Task: estimate the r2SCAN meta-GGA result for Ta₄Mo₈Ga₃AlB₁₆ [No. 47].
Answer: mean atomic volume 10.3 Å^3/atom